Relaxed structures from a DFT study of Au on Ga's site in GaAs (F-43m)

They can include metastable forms and reference structures, such as a clean host or a free molecule. Learned potentials proposed many of the starting structures, and made any amorphous part.

A periodic cell (As128AuGa127), relaxed in r2SCAN:
256
Lattice="-11.3357 11.3357 11.3357 11.3357 -11.3357 11.3357 11.3357 11.3357 -11.3357" pbc="T T T"
As 12.743 9.918 -9.913
As 9.916 12.752 -9.918
Ga 11.329 8.504 -8.491
Ga 8.503 11.339 -8.495
As 7.089 7.081 -7.073
As 12.74 7.083 -7.071
As 9.915 9.924 -7.073
As 7.087 12.761 -7.079
Ga 5.678 5.657 -5.654
Ga 11.328 5.661 -5.658
Ga 16.998 5.67 -5.652
Ga 8.502 8.502 -5.656
Ga 5.676 11.344 -5.658
Ga 14.13 8.499 -5.628
As 4.279 7.077 -4.222
As 9.913 7.078 -4.24
As 15.574 7.083 -4.237
As 7.091 9.926 -4.239
As 12.725 9.927 -4.223
As 4.256 12.763 -4.246
Ga 17.006 2.834 -2.831
Ga 2.848 5.657 -2.823
Ga 8.503 5.652 -2.826
Ga 14.161 5.661 -2.825
Ga 5.686 8.503 -2.816
Ga 11.318 8.501 -2.816
Ga 2.843 11.344 -2.825
Ga 8.501 11.353 -2.825
Ga 5.67 14.192 -2.831
As 18.423 1.416 -1.417
As 4.264 4.228 -1.412
As 9.915 4.225 -1.412
As 15.582 4.243 -1.414
As 1.429 7.08 -1.412
As 7.093 7.075 -1.408
As 12.742 7.078 -1.411
As 4.262 9.926 -1.411
As 9.911 9.929 -1.408
As 1.422 12.761 -1.414
As 7.089 12.779 -1.412
As 4.251 15.611 -1.419
Ga 22.666 -0.003 0.001
Ga 2.839 2.817 0.001
Ga 8.502 2.792 0.001
Ga 14.166 2.818 0
Ga 0.006 5.665 0
Ga 5.676 5.652 0.002
Ga 11.328 5.651 -0.001
Ga 16.998 5.666 0.001
Ga 2.846 8.502 0.001
Ga 8.502 8.502 0.001
Ga 14.158 8.502 0
Ga 0.006 11.339 0.001
Ga 5.676 11.353 -0.001
Ga 2.838 14.185 0
Ga 2.821 19.837 0.001
As 12.775 -1.425 1.433
As 18.423 -1.417 1.422
As 4.252 1.391 1.42
As 9.908 1.354 1.407
As 15.593 1.413 1.417
As 1.423 4.243 1.415
As 7.089 4.226 1.414
As 12.74 4.228 1.413
As -1.412 7.085 1.415
As 4.262 7.078 1.412
As 9.91 7.075 1.409
As 15.575 7.081 1.413
As 1.429 9.924 1.413
As 7.093 9.929 1.409
As 12.742 9.926 1.412
As -1.416 12.752 1.415
As 4.263 12.776 1.414
As 1.411 15.591 1.417
As -1.419 18.421 1.422
As 4.23 18.429 1.432
Ga 17.011 -2.835 2.845
Ga 8.486 -0.066 2.832
Ga 2.82 -0.001 2.844
Ga 14.185 -0.002 2.841
Ga -0.003 2.834 2.832
Ga 5.67 2.812 2.833
Ga 11.322 2.794 2.821
Ga 17.006 2.834 2.832
Ga 2.843 5.661 2.826
Ga 8.5 5.652 2.827
Ga 14.156 5.657 2.824
Ga 0.01 8.504 2.827
Ga 5.685 8.501 2.817
Ga 11.318 8.503 2.817
Ga 2.848 11.347 2.824
Ga 8.503 11.353 2.827
Ga -0.002 14.17 2.832
Ga 5.681 14.21 2.821
Ga -2.834 17.001 2.841
Ga 2.82 17.006 2.84
Ga 5.589 -2.831 2.914
Ga 11.416 -2.834 2.915
As 4.256 4.241 4.247
As 9.915 4.228 4.239
As 15.58 4.246 4.241
As -1.417 4.255 4.245
As 1.43 7.083 4.238
As 7.09 7.079 4.241
As 12.725 7.077 4.223
As -1.412 9.918 4.241
As 4.278 9.927 4.224
As 9.913 9.926 4.241
As 1.424 12.758 4.241
As 7.089 12.776 4.239
As 12.812 -4.26 4.311
As 7.07 -4.242 4.273
As 4.192 -1.407 4.31
As 9.934 -1.425 4.274
As 15.6 -1.415 4.265
As 1.407 1.423 4.258
As 7.083 1.393 4.252
As 12.754 1.407 4.253
As -1.419 15.579 4.257
As 4.249 15.597 4.253
Ga 2.873 8.5 5.629
Ga 14.13 8.504 5.628
Ga 11.346 -5.667 5.683
Ga 8.502 -2.834 5.682
Ga 14.209 -2.832 5.708
Ga -0.01 0.012 5.682
Ga 5.658 -0.001 5.683
Ga 11.343 -0.001 5.684
Ga -2.835 2.85 5.672
Ga 2.832 2.836 5.67
Ga 8.501 2.818 5.665
Ga 14.168 2.832 5.667
Ga 0.006 5.67 5.654
Ga 5.676 5.661 5.659
Ga 11.326 5.657 5.655
Ga 16.993 5.669 5.653
Ga -2.834 8.502 5.655
Ga 8.502 8.502 5.657
Ga 0.01 11.335 5.654
Ga 5.678 11.348 5.655
Ga -2.833 14.153 5.673
Ga 2.836 14.172 5.667
As 15.527 7.075 7.026
As 1.476 9.928 7.027
As 7.085 -7.081 7.093
As 12.76 -7.09 7.096
As 9.924 -4.25 7.096
As 7.08 -1.418 7.095
As 12.766 -1.415 7.099
As -1.421 1.441 7.097
As 4.244 1.423 7.095
As 9.918 1.414 7.093
As 7.087 4.243 7.08
As 12.742 4.246 7.078
As -4.253 4.275 7.085
As 1.419 4.261 7.084
As -1.402 7.094 7.064
As 4.264 7.083 7.073
As 9.915 7.081 7.074
As -4.266 9.91 7.064
As 7.089 9.924 7.074
As 12.74 9.921 7.072
As -1.414 12.727 7.086
As 4.261 12.758 7.079
As -4.247 15.563 7.098
As 1.412 15.576 7.09
Ga -5.748 8.499 8.421
Ga 0.078 8.506 8.424
Ga 11.334 -8.501 8.505
Ga 8.503 -5.665 8.508
Ga 5.658 -2.832 8.509
Ga 11.346 -2.835 8.51
Ga 2.82 0.012 8.512
Ga 8.501 -0.003 8.508
Ga 5.67 2.834 8.505
Ga 11.333 2.834 8.505
Ga -0.013 2.874 8.515
Ga -2.851 5.734 8.505
Ga 2.848 5.67 8.497
Ga 8.503 5.666 8.496
Ga 14.155 5.669 8.492
Ga 5.675 8.504 8.493
Ga 11.329 8.5 8.492
Ga -2.818 11.269 8.506
Ga 2.848 11.335 8.492
Ga 8.501 11.339 8.496
Ga -5.654 14.13 8.516
Ga -0.002 14.147 8.505
As -4.331 7.166 9.839
As -1.339 9.836 9.842
As 9.919 -7.084 9.922
As 7.08 -4.25 9.922
As 4.239 -1.412 9.923
As 9.924 -1.417 9.922
As 1.405 1.441 9.923
As 7.085 1.417 9.922
As -1.428 4.314 9.93
As 4.258 4.255 9.92
As 9.916 4.252 9.919
As 1.438 7.094 9.904
As 7.088 7.086 9.914
As 12.743 7.086 9.914
As -7.106 9.91 9.904
As 4.261 9.918 9.914
As 9.916 9.919 9.914
As -4.24 12.69 9.93
As 1.417 12.728 9.917
Ga 8.502 -8.502 11.336
Ga 8.502 -2.834 11.336
Ga -0.008 0.017 11.337
Ga 5.662 0.003 11.335
Ga 8.502 2.834 11.336
Ga -2.834 2.876 11.337
Ga 2.83 2.851 11.337
Ga -5.665 5.734 11.319
Ga 5.674 5.671 11.337
Ga 11.331 5.671 11.335
Au -2.835 8.497 11.335
Ga 2.847 8.502 11.337
Ga 8.502 8.502 11.336
Ga -0.003 11.269 11.32
Ga 5.673 11.333 11.336
Ga -0.004 5.735 11.351
Ga -5.663 11.268 11.352
As -1.421 1.443 12.749
As -4.24 4.314 12.742
As 7.084 -7.084 12.75
As 7.08 -1.417 12.75
As 4.246 1.426 12.751
As 1.416 4.277 12.756
As 7.088 4.252 12.753
As 4.262 7.086 12.758
As -1.337 7.168 12.834
As -4.328 9.836 12.833
Ga 8.501 -5.664 14.165
Ga 5.658 -2.835 14.163
Ga 2.825 0.008 14.162
Ga 8.503 -0.003 14.164
Ga 5.67 2.834 14.168
Ga -0.002 2.856 14.168
Ga -2.819 5.734 14.167
Ga 2.849 5.669 14.18
As 7.08 -4.249 15.577
As 4.238 -1.415 15.574
As 1.413 1.428 15.583
As 7.085 1.414 15.58
As 4.261 4.246 15.594
As -1.414 4.276 15.586
Ga -0.008 0.008 16.995
Ga 5.662 -0.002 16.989
Ga 2.836 2.832 17.006
Ga -2.833 2.851 17
As -1.419 1.425 18.416
As 4.249 1.407 18.419
Ga 2.82 -0.002 19.832
As 1.41 1.414 21.255

A periodic cell (As128AuGa127), relaxed in HSE06:
256
Lattice="-11.3671 11.3671 11.3671 11.3671 -11.3671 11.3671 11.3671 11.3671 -11.3671" pbc="T T T"
As 12.775 9.945 -9.941
Ga 11.358 8.527 -8.515
Ga 8.525 11.371 -8.518
As 7.108 7.1 -7.092
As 12.773 7.102 -7.091
As 9.941 9.951 -7.092
As 7.106 12.798 -7.097
Ga 5.693 5.672 -5.669
Ga 11.358 5.675 -5.673
Ga 17.043 5.683 -5.666
Ga 8.525 8.525 -5.671
Ga 5.692 11.376 -5.673
Ga 14.168 8.521 -5.643
As 9.94 7.097 -4.251
As 7.11 9.954 -4.251
As 4.268 12.8 -4.257
As 4.29 7.097 -4.235
As 15.615 7.102 -4.248
As 12.76 9.954 -4.235
Ga 17.052 2.841 -2.839
Ga 2.855 5.672 -2.832
Ga 8.526 5.666 -2.833
Ga 14.198 5.675 -2.833
Ga 5.701 8.527 -2.824
Ga 11.349 8.524 -2.824
Ga 2.851 11.376 -2.833
Ga 8.524 11.385 -2.833
Ga 5.685 14.234 -2.839
As 18.474 1.42 -1.421
As 4.275 4.238 -1.417
As 9.941 4.235 -1.416
As 15.622 4.253 -1.418
As 1.433 7.1 -1.416
As 7.112 7.094 -1.413
As 12.776 7.097 -1.415
As 4.273 9.954 -1.415
As 9.937 9.957 -1.413
As 1.427 12.798 -1.418
As 7.108 12.815 -1.417
As 4.265 15.66 -1.423
Ga 2.847 2.823 0.001
Ga 8.525 2.798 0
Ga 14.202 2.823 -0.001
Ga 0.007 5.68 0
Ga 5.691 5.666 0.001
Ga 11.358 5.666 -0.001
Ga 17.043 5.68 0
Ga 2.854 8.525 0
Ga 8.525 8.525 0
Ga 14.196 8.525 0
Ga 0.007 11.371 0
Ga 5.691 11.385 -0.001
Ga 2.847 14.228 -0.001
Ga 2.824 19.893 0
As 12.815 -1.428 1.437
As 18.474 -1.421 1.427
As 4.266 1.391 1.423
As 9.934 1.355 1.41
As 15.638 1.418 1.421
As 21.31 1.42 1.421
As 7.108 4.235 1.417
As 12.774 4.238 1.417
As 1.427 4.253 1.418
As -1.416 7.105 1.417
As 4.274 7.097 1.415
As 9.937 7.094 1.413
As 15.617 7.1 1.417
As 1.433 9.951 1.416
As 7.112 9.957 1.413
As 12.776 9.954 1.415
As 4.275 12.813 1.417
As 1.412 15.632 1.421
As -1.425 18.472 1.427
As 4.235 18.479 1.437
Ga 8.511 -0.073 2.838
Ga 14.226 0.001 2.849
Ga -0.003 2.841 2.839
Ga 5.685 2.817 2.839
Ga 11.353 2.8 2.829
Ga 17.053 2.843 2.84
Ga 2.851 5.675 2.833
Ga 8.524 5.666 2.834
Ga 14.194 5.672 2.832
Ga 0.01 8.527 2.834
Ga 5.701 8.524 2.824
Ga 11.349 8.527 2.824
Ga 2.855 11.379 2.832
Ga 8.526 11.385 2.834
Ga -0.004 14.208 2.84
Ga 5.696 14.251 2.828
Ga -2.843 17.047 2.849
Ga 2.823 17.05 2.849
Ga 5.595 -2.851 2.93
Ga 11.455 -2.832 2.93
Ga 17.058 -2.843 2.853
Ga 2.826 -0.002 2.851
As 9.942 4.238 4.25
As 1.434 7.102 4.248
As 12.76 7.097 4.235
As 4.29 9.954 4.235
As 7.108 12.813 4.25
As 7.088 -4.255 4.29
As 12.847 -4.272 4.323
As 4.202 -1.411 4.322
As 9.962 -1.428 4.29
As 15.644 -1.418 4.276
As 1.411 1.426 4.269
As 7.102 1.391 4.259
As 12.79 1.411 4.265
As -1.422 4.265 4.254
As 4.268 4.251 4.257
As 15.623 4.258 4.253
As 7.11 7.097 4.251
As -1.416 9.945 4.251
As 9.94 9.954 4.251
As 1.427 12.793 4.253
As -1.424 15.62 4.27
As 4.259 15.64 4.265
Ga 2.881 8.521 5.643
Ga 14.168 8.53 5.643
Ga 11.376 -5.681 5.699
Ga 8.525 -2.842 5.7
Ga 14.248 -2.838 5.724
Ga -0.011 0.012 5.698
Ga 5.673 -0.002 5.699
Ga 11.374 0.001 5.701
Ga 2.84 2.843 5.685
Ga 8.524 2.823 5.677
Ga 14.207 2.841 5.682
Ga -2.843 2.861 5.69
Ga 0.007 5.683 5.666
Ga 5.692 5.675 5.673
Ga 11.356 5.672 5.67
Ga 17.041 5.686 5.668
Ga -2.842 8.525 5.667
Ga 8.525 8.525 5.671
Ga 0.009 11.365 5.668
Ga 5.693 11.379 5.669
Ga -2.842 14.19 5.69
Ga 2.843 14.21 5.682
As 15.569 7.095 7.045
As 1.48 9.956 7.045
As 7.104 -7.102 7.113
As 12.794 -7.109 7.114
As 9.951 -4.261 7.116
As 7.099 -1.422 7.117
As 12.801 -1.418 7.119
As -1.425 1.446 7.117
As 4.256 1.426 7.114
As 9.945 1.418 7.113
As -4.265 4.293 7.108
As 1.423 4.272 7.102
As 7.106 4.253 7.098
As 12.778 4.258 7.098
As -1.405 7.112 7.077
As 4.277 7.102 7.091
As 9.941 7.1 7.092
As -4.279 9.939 7.078
As 12.773 9.949 7.091
As 7.108 9.951 7.092
As -1.42 12.758 7.108
As 4.272 12.793 7.098
As -4.26 15.605 7.118
As 1.415 15.618 7.11
Ga -5.772 8.534 8.437
Ga 0.087 8.517 8.437
Ga 11.364 -8.524 8.528
Ga 8.525 -5.68 8.532
Ga 5.672 -2.84 8.534
Ga 11.377 -2.843 8.534
Ga 2.827 0.012 8.535
Ga 8.524 -0.003 8.532
Ga 5.686 2.841 8.528
Ga 11.364 2.843 8.528
Ga -0.014 2.884 8.539
Ga 2.859 5.683 8.518
Ga 8.525 5.68 8.518
Ga 14.193 5.686 8.516
Ga -2.856 5.757 8.529
Ga 5.691 8.527 8.515
Ga 11.358 8.524 8.515
Ga -2.829 11.294 8.53
Ga 2.857 11.365 8.516
Ga 8.525 11.371 8.518
Ga -5.671 14.167 8.539
Ga -0.003 14.184 8.528
As 12.779 -9.949 9.947
As 9.946 -7.103 9.949
As 7.098 -4.262 9.95
As 9.951 -1.421 9.95
As 1.407 1.446 9.95
As 7.103 1.42 9.949
As 4.271 4.265 9.947
As 9.942 4.264 9.946
As 1.447 7.112 9.93
As 7.107 7.105 9.941
As 12.775 7.106 9.941
As -4.347 7.203 9.863
As -1.338 9.848 9.864
As -7.132 9.939 9.93
As 4.274 9.945 9.941
As 9.942 9.946 9.941
As 1.417 12.758 9.944
As 4.25 -1.416 9.951
As -1.433 4.329 9.957
As -4.252 12.721 9.958
Ga 8.525 -8.525 11.367
Ga 8.525 -2.842 11.367
Ga -0.009 0.018 11.368
Ga 5.675 0.004 11.367
Ga 8.525 2.842 11.367
Ga -2.842 2.886 11.367
Ga 2.835 2.861 11.368
Ga 5.69 5.687 11.367
Ga 11.36 5.687 11.367
Ga -5.68 5.757 11.354
Ga -0.005 5.757 11.38
Au -2.842 8.524 11.367
Ga 2.858 8.526 11.367
Ga 8.525 8.525 11.367
Ga -5.68 11.294 11.381
Ga -0.004 11.295 11.354
Ga 5.69 11.364 11.367
Ga 11.36 11.364 11.367
As 7.104 -7.103 12.785
As 7.098 -1.421 12.785
As -1.426 1.448 12.784
As 4.255 1.431 12.786
As 9.946 1.42 12.785
As -4.252 4.329 12.777
As 1.417 4.293 12.79
As 7.107 4.264 12.788
As 4.274 7.106 12.793
As -1.338 7.203 12.872
As -4.346 9.847 12.871
Ga 8.524 -5.68 14.202
Ga 5.672 -2.843 14.201
Ga 2.831 0.009 14.2
Ga 8.525 -0.003 14.202
Ga 5.685 2.843 14.206
Ga -0.003 2.867 14.206
Ga 2.857 5.686 14.218
Ga -2.829 5.757 14.205
As 7.099 -4.261 15.618
As 4.248 -1.418 15.615
As 1.415 1.433 15.624
As 7.104 1.418 15.621
As -1.42 4.293 15.626
As 4.272 4.258 15.636
Ga -0.009 0.009 17.041
Ga 5.676 0.001 17.033
Ga -2.842 2.861 17.044
Ga 2.843 2.841 17.052
As -1.424 1.431 18.464
As 4.259 1.411 18.469
Ga 2.824 0.001 19.885

A periodic cell (As128AuGa127, net moment 2 μB), relaxed in HSE06:
256
Lattice="-11.3671 11.3671 11.3671 11.3671 -11.3671 11.3671 11.3671 11.3671 -11.3671" pbc="T T T"
Ga 11.395 8.541 -8.522
Ga 8.526 11.354 -8.527
As 7.105 7.109 -7.106
As 12.795 7.1 -7.093
As 9.953 9.946 -7.103
As 7.103 12.788 -7.103
Ga 5.685 5.684 -5.685
Ga 11.367 5.682 -5.679
Ga 8.527 8.527 -5.684
Ga 5.681 11.364 -5.681
Ga 8.525 14.206 -5.682
As 7.104 4.263 -4.264
As 12.787 4.261 -4.259
As 4.261 7.1 -4.261
As 9.945 7.105 -4.262
As 7.103 9.945 -4.261
As 4.261 12.79 -4.261
As 9.945 12.786 -4.26
Ga 5.685 2.839 -2.841
Ga 11.366 2.84 -2.841
Ga 2.839 5.675 -2.84
Ga 8.525 5.683 -2.841
Ga 14.207 5.683 -2.839
Ga 5.681 8.523 -2.84
Ga 11.366 8.526 -2.841
Ga 2.839 11.368 -2.84
Ga 8.521 11.368 -2.84
Ga 5.678 14.214 -2.84
Ga 2.831 17.072 -2.831
As 1.433 1.435 -1.432
As 7.106 1.419 -1.421
As 12.787 1.419 -1.42
As 4.264 4.257 -1.42
As 9.946 4.263 -1.421
As 15.625 4.262 -1.42
As 1.42 7.098 -1.42
As 7.103 7.103 -1.421
As 12.787 7.105 -1.42
As 4.26 9.946 -1.421
As 9.944 9.946 -1.421
As 1.42 12.792 -1.42
As 7.1 12.791 -1.42
As 4.257 15.64 -1.421
As 1.41 18.506 -1.411
Ga 5.686 0.001 0.004
Ga 11.367 -0.002 0
Ga 17.047 0.001 -0.003
Ga 2.844 2.827 0.014
Ga 8.527 2.841 -0.001
Ga 14.206 2.841 0.001
Ga 19.89 2.826 -0.013
Ga -0.001 5.673 0
Ga 5.684 5.681 0.002
Ga 11.367 5.684 0
Ga 17.049 5.681 -0.002
Ga 2.839 8.522 -0.002
Ga 8.523 8.525 0.001
Ga -0.001 11.369 0
Ga 5.679 11.369 0
Ga 2.839 14.216 0
Ga -0.001 17.068 0
Au -0.001 22.608 -0.001
As 7.107 -1.422 1.424
As 12.787 -1.421 1.423
As -1.433 1.434 1.434
As 4.273 1.417 1.436
As 9.946 1.419 1.421
As 15.627 1.419 1.421
As 1.423 4.256 1.423
As 7.108 4.262 1.42
As 12.787 4.263 1.421
As 18.47 4.257 1.42
As -1.421 7.098 1.42
As 4.259 7.101 1.418
As 9.946 7.105 1.42
As 1.414 9.943 1.415
As 7.101 9.946 1.419
As -1.421 12.792 1.421
As 4.258 12.791 1.417
As 1.419 15.639 1.419
As -1.412 18.506 1.411
As 1.506 -1.396 1.506
Ga 11.366 -2.842 2.843
Ga 17.05 -2.84 2.84
Ga 8.527 -0.001 2.845
Ga 14.207 0.001 2.845
Ga 0.013 2.827 2.845
Ga 5.691 2.843 2.846
Ga 11.367 2.84 2.841
Ga 17.048 2.839 2.841
Ga -2.84 5.675 2.84
Ga 2.842 5.679 2.843
Ga 8.526 5.683 2.839
Ga 14.208 5.683 2.841
Ga -0.003 8.522 2.84
Ga 5.678 8.524 2.836
Ga 11.367 8.526 2.841
Ga -2.841 11.368 2.84
Ga 2.829 11.37 2.83
Ga 8.522 11.366 2.84
Ga -0.001 14.216 2.839
Ga 5.681 14.21 2.838
Ga -2.832 17.072 2.831
Ga 2.844 17.052 2.845
Ga 5.693 -2.846 2.85
Ga 2.905 -0.011 2.906
As 4.241 9.943 4.242
As 7.112 -4.267 4.268
As 12.788 -4.264 4.264
As 4.311 -1.431 4.312
As 9.948 -1.421 4.266
As 15.628 -1.422 4.264
As 1.435 1.417 4.273
As 7.111 1.421 4.269
As 12.787 1.423 4.267
As -1.421 4.257 4.264
As 4.263 4.26 4.264
As 9.946 4.261 4.26
As 15.629 4.263 4.264
As -4.262 7.1 4.262
As 1.417 7.101 4.26
As 7.099 7.1 4.254
As 12.788 7.105 4.262
As -1.422 9.946 4.261
As 9.943 9.945 4.26
As -4.262 12.79 4.262
As 1.417 12.791 4.258
As 7.098 12.788 4.256
As -1.422 15.64 4.258
As 4.263 15.628 4.264
Ga 5.684 -5.685 5.685
Ga 2.85 -2.845 5.694
Ga 8.53 -2.843 5.688
Ga 14.207 -2.844 5.686
Ga 0.003 0.001 5.686
Ga 5.713 0.001 5.714
Ga 11.367 0.002 5.687
Ga 2.845 2.843 5.692
Ga 8.529 2.843 5.686
Ga 14.206 2.847 5.688
Ga -5.686 5.684 5.685
Ga 0.001 5.681 5.685
Ga 5.682 5.682 5.683
Ga 11.365 5.682 5.679
Ga -2.841 8.523 5.682
Ga 2.835 8.524 5.679
Ga 8.516 8.521 5.674
Ga -5.682 11.364 5.681
Ga -0.001 11.369 5.68
Ga 5.652 11.368 5.653
Ga 11.363 11.368 5.681
Ga -2.84 14.214 5.679
Ga 2.837 14.21 5.682
Ga 8.521 14.21 5.676
As 4.267 -4.267 7.113
As 9.949 -4.267 7.107
As 1.423 -1.422 7.107
As 7.125 -1.424 7.125
As 12.787 -1.422 7.107
As 4.268 1.421 7.111
As 9.949 1.424 7.109
As -4.264 4.263 7.105
As 1.419 4.262 7.108
As 7.103 4.261 7.104
As 12.788 4.273 7.11
As -7.107 7.109 7.106
As -1.422 7.103 7.104
As 4.253 7.1 7.1
As 9.938 7.099 7.092
As -4.262 9.945 7.104
As 1.418 9.946 7.102
As 7.054 9.936 7.055
As 12.78 9.946 7.104
As -7.104 12.788 7.104
As -1.421 12.791 7.101
As 4.255 12.788 7.099
As 9.931 12.783 7.095
As 7.103 15.627 7.103
Ga 8.524 -5.688 8.525
Ga 5.687 -2.843 8.531
Ga 11.369 -2.845 8.528
Ga 2.844 -0.001 8.527
Ga 8.537 0.003 8.538
Ga -0.002 2.841 8.527
Ga 5.685 2.843 8.53
Ga 11.367 2.849 8.528
Ga -2.842 5.683 8.526
Ga 2.838 5.683 8.527
Ga 8.521 5.685 8.522
Ga -5.684 8.527 8.528
Ga 0 8.525 8.524
Ga 5.673 8.521 8.517
Ga 11.337 8.54 8.522
Ga -8.527 11.354 8.527
Ga -2.841 11.368 8.522
Ga 2.839 11.366 8.523
Ga 8.461 11.355 8.462
Ga 5.675 14.21 8.522
As 9.944 -7.111 9.944
As 7.107 -4.267 9.949
As 4.265 -1.421 9.949
As 1.42 1.419 9.947
As -1.422 4.263 9.947
As 4.259 4.261 9.947
As 9.947 4.272 9.948
As -4.262 7.105 9.946
As 1.419 7.105 9.947
As 7.091 7.099 9.939
As -1.422 9.946 9.944
As 4.259 9.945 9.944
As 9.86 9.969 9.861
As 7.094 12.784 9.932
As 9.951 -1.424 9.952
As 7.108 1.424 9.95
As -7.104 9.946 9.954
Ga 8.521 8.54 11.338
Ga 2.842 -2.842 11.367
Ga 8.527 -2.845 11.369
Ga -0.001 -0.002 11.367
Ga 5.686 0.002 11.368
Ga -2.841 2.84 11.367
Ga 2.84 2.84 11.368
Ga 8.527 2.849 11.368
Ga -5.679 5.682 11.368
Ga -0.001 5.684 11.367
Ga 5.678 5.682 11.366
Ga -8.523 8.54 11.396
Ga -2.842 8.526 11.367
Ga 2.841 8.526 11.368
As 4.263 -4.264 12.789
As 1.422 -1.421 12.788
As 7.106 -1.422 12.788
As -1.421 1.419 12.788
As 4.266 1.423 12.788
As -4.26 4.261 12.788
As 1.421 4.263 12.787
As 7.109 4.273 12.788
As -7.093 7.1 12.796
As -1.42 7.105 12.788
As 4.261 7.105 12.788
As 7.103 9.946 12.781
Ga 5.685 -2.844 14.208
Ga 2.844 0.001 14.208
Ga 0.001 2.841 14.207
Ga 5.688 2.847 14.207
Ga -2.839 5.683 14.208
Ga 2.841 5.683 14.209
As 4.263 -1.422 15.629
As 1.421 1.419 15.627
As -1.421 4.261 15.626
As 4.263 4.263 15.63
Ga 2.841 2.839 17.049
Ga 2.839 -2.84 17.051
Ga -0.002 5.681 17.05
As 1.419 4.257 18.471
Ga -0.014 2.826 19.89
